DFT results

Calculations on a Zn atom (bonded to 5 O; to 4 O without the defect; 3.40 Å from the defect) at an O vacancy (charge +2; the missing O was bonded to 2 In and 2 Zn; nearest metals In at 2.2 Å, Zn at 2.2 Å, In at 2.3 Å, Zn at 2.8 Å and Zn at 3.4 Å) in a-In-Zn-O (cation ratio In:Zn = 1:2) with LAK on r2SCAN geometries (remark: such values missed their lab check; a learned potential made the glass) yield a C_Q (e²qQ/h) of ⁶⁷Zn of 32.2 MHz. With HSE06 on r2SCAN geometries, we obtain for a Zn atom (bonded to 5 O; to 4 O without the defect; 3.50 Å from the defect) at an O vacancy holding one H (charge -1; as H on metal; the missing O was bonded to 1 Ga and 3 Zn; nearest metals Ga at 1.8 Å, Zn at 2.1 Å, Zn at 2.2 Å, Zn at 2.8 Å and Zn at 3.2 Å) in a-Ga-Zn-O (cation ratio Ga:Zn = 1:2) (remark: such values missed their lab check; a learned potential made the glass; metals trap two of the electrons, and in HSE06 such forms are almost never as stable as charge +1) a C_Q (e²qQ/h) of ⁶⁷Zn of -18.2 MHz. Calculations on a Zn atom (bonded to 4 O; 2.22 Å from the defect) at interstitial H (charge -1; as a hydroxyl; nearest metals Zn at 2.2 Å, Zn at 2.4 Å, Ga at 2.5 Å, Ga at 3.0 Å and Ga at 3.0 Å) in amorphous Ga-Zn oxide (Ga:Zn = 1:1) with r2SCAN meta-GGA (remark: such values missed their lab check; a learned potential made the glass; metals trap two of the electrons; includes a lasting rearrangement of the glass) yield a C_Q (e²qQ/h) of ⁶⁷Zn of 38.0 MHz and a quadrupolar asymmetry of 0.66. Calculations on a Zn atom (bonded to 5 O; 2.97 Å from the defect) at interstitial H (charge -1; as H on metal; nearest metals In at 1.8 Å, In at 2.1 Å, Zn at 3.0 Å, In at 3.1 Å and In at 3.4 Å) in amorphous In-Ga-Zn-O (In:Ga:Zn = 4:1:1) with HSE06 on r2SCAN geometries (remark: such values missed their lab check; a learned potential made the glass; usually not the lowest form at this charge) yield a C_Q (e²qQ/h) of ⁶⁷Zn of 20.8 MHz. Calculations on a Zn atom (bonded to 3 O; to 4 O without the defect; 1.97 Å from the defect) at an O vacancy holding one H (charge -1; as H on metal; the missing O was bonded to 1 Ga and 3 Zn; nearest metals Zn at 1.5 Å, Ga at 1.7 Å, Zn at 2.0 Å, Zn at 2.3 Å and Ga at 3.5 Å) in amorphous In-Ga-Zn-O (In:Ga:Zn = 1:3:6) with LAK on r2SCAN geometries (remark: such values missed their lab check; a learned potential made the glass; metals trap two of the electrons, and in HSE06 such forms are almost never as stable as charge +1) yield a C_Q (e²qQ/h) of ⁶⁷Zn of 18.3 MHz. Calculations on a Zn atom (bonded to 4 O; 3.78 Å from the defect) at interstitial H (charge -1; as a hydroxyl; nearest metals Zn at 2.3 Å, Zn at 2.5 Å, Zn at 2.5 Å, Zn at 2.5 Å and In at 2.8 Å) in amorphous In-Zn oxide (In:Zn = 1:5) with r2SCAN meta-GGA (remark: such values missed their lab check; a learned potential made the glass; it may ionize in a larger cell; metals trap two of the electrons, and in HSE06 such forms are almost never as stable as charge +1; includes a lasting rearrangement of the glass) yield a C_Q (e²qQ/h) of ⁶⁷Zn of 11.6 MHz and a quadrupolar asymmetry of 0.55. With r2SCAN meta-GGA, we obtain for a Zn atom (bonded to 4 O; 3.64 Å from the defect) at interstitial H (charge +1; as a hydroxyl; nearest metals Zn at 2.3 Å, Zn at 2.5 Å, In at 2.6 Å, In at 2.9 Å and Zn at 2.9 Å) in amorphous In-Zn oxide (In:Zn = 1:3) (remark: such values missed their lab check; a learned potential made the glass; includes a lasting rearrangement of the glass) a C_Q (e²qQ/h) of ⁶⁷Zn of 16.9 MHz and a quadrupolar asymmetry of 0.73. With LAK on r2SCAN geometries, we obtain for a Zn atom (bonded to 4 O at 1.96 to 2.12 Å) in amorphous In-Ga-Zn-O (In:Ga:Zn = 5:1:6) (defect-free, melt-quenched sample 6) (remark: such values missed their lab check; a learned potential made the glass) a C_Q (e²qQ/h) of ⁶⁷Zn of 17.4 MHz. With r2SCAN meta-GGA, we obtain for a Zn atom (bonded to 4 O; 3.68 Å from the defect) at an O vacancy holding one H (charge +1; as H on metal; the missing O was bonded to 3 Ga; nearest metals Ga at 1.6 Å, Ga at 2.2 Å, Ga at 2.7 Å, Zn at 3.2 Å and Ga at 3.5 Å) in a-Ga-Zn-O (cation ratio Ga:Zn = 2:1) (remark: such values missed their lab check; a learned potential made the glass; the sign means little, as η is near 1) a C_Q (e²qQ/h) of ⁶⁷Zn of -15.7 MHz and a quadrupolar asymmetry of 0.94. With r2SCAN meta-GGA, we obtain for a Zn atom (bonded to 4 O; 3.16 Å from the defect) at an O vacancy holding one H (charge -1; as H on metal; the missing O was bonded to 5 Zn; nearest metals Zn at 2.0 Å, Zn at 2.0 Å, Zn at 2.2 Å, Zn at 2.4 Å and Zn at 2.5 Å) in a-Ga-Zn-O (cation ratio Ga:Zn = 1:5) (remark: such values missed their lab check; a learned potential made the glass; it may ionize in a larger cell; metals trap two of the electrons, and in HSE06 such forms are almost never as stable as charge +1) a C_Q (e²qQ/h) of ⁶⁷Zn of -11.9 MHz and a quadrupolar asymmetry of 0.65. Calculations on a Zn atom (bonded to 4 O; 3.95 Å from the defect) at an O vacancy with one H 4.3 Å away (charge +1; as H on metal; the missing O was bonded to 2 In and 1 Ga; the metals nearest to the vacant site are Ga at 1.9 Å, In at 2.4 Å, In at 2.9 Å, Zn at 3.3 Å and Zn at 4.0 Å) in amorphous InGaZnO4 of low density (4.75 g/cm³) with r2SCAN meta-GGA (remark: such values missed their lab check; a learned potential made the glass) yield a C_Q (e²qQ/h) of ⁶⁷Zn of 18.2 MHz and a quadrupolar asymmetry of 0.77. Calculations on a Zn atom (bonded to 5 O at 1.95 to 2.41 Å) in amorphous In-Ga-Zn-O (In:Ga:Zn = 2:1:3) (defect-free, melt-quenched sample 4) with LAK on r2SCAN geometries (remark: such values missed their lab check; a learned potential made the glass) yield a C_Q (e²qQ/h) of ⁶⁷Zn of 17.3 MHz. With r2SCAN meta-GGA, we obtain for a Zn atom (bonded to 4 O; 2.73 Å from the defect) at an O vacancy (charge +2; the missing O was bonded to 2 In and 1 Zn; nearest metals Zn at 1.5 Å, In at 2.1 Å, Zn at 2.7 Å, In at 2.9 Å and Zn at 3.1 Å) in a-In-Zn-O (cation ratio In:Zn = 2:1) (remark: such values missed their lab check; a learned potential made the glass) a C_Q (e²qQ/h) of ⁶⁷Zn of -14.1 MHz and a quadrupolar asymmetry of 0.42. With LAK on r2SCAN geometries, we obtain for a Zn atom (bonded to 5 O; 3.39 Å from the defect) at an O vacancy (charge 0; the missing O was bonded to 3 In; nearest metals In at 1.8 Å, In at 2.0 Å, In at 2.5 Å, Zn at 3.4 Å and Ga at 3.5 Å) in amorphous In-Ga-Zn-O (In:Ga:Zn = 2:3:1) (remark: such values missed their lab check; a learned potential made the glass; the sign means little, as η is near 1) a C_Q (e²qQ/h) of ⁶⁷Zn of -12.4 MHz. Calculations on a Zn atom (bonded to 4 O; 3.30 Å from the defect) at an O vacancy (charge 0; the missing O was bonded to 2 Ga and 2 Zn; nearest metals Ga at 1.5 Å, Ga at 1.6 Å, Zn at 2.5 Å, Zn at 2.8 Å and Zn at 3.3 Å) in amorphous In-Ga-Zn oxide (In:Ga:Zn = 1:1:4) with LAK on r2SCAN geometries (remark: such values missed their lab check; a learned potential made the glass; includes a lasting rearrangement of the glass) yield a C_Q (e²qQ/h) of ⁶⁷Zn of -19.3 MHz. Calculations on a Zn atom (bonded to 3 O; to 4 O without the defect; 2.68 Å from the defect) at an O vacancy (charge 0; the missing O was bonded to 1 In, 1 Ga and 2 Zn; nearest metals Ga at 1.6 Å, In at 1.6 Å, Zn at 2.7 Å, Zn at 2.9 Å and Ga at 3.1 Å) in amorphous In-Ga-Zn oxide (In:Ga:Zn = 1:1:2) with LAK on r2SCAN geometries (remark: such values missed their lab check; a learned potential made the glass) yield a C_Q (e²qQ/h) of ⁶⁷Zn of 55.4 MHz.